compound & symmetry & method & calculated minimum direct energy gap [eV] \\
\hline
monoclinic NaLiN6 & No. 12 & r²SCAN+rVV10 & 4.61 \\
tetragonal PdBe3S4 & No. 131 & r²SCAN & 1.65 \\